First-principles data

DFT-r2SCAN gives HfZrCSi [R3m] a ΔHf of -0.81 eV per atom.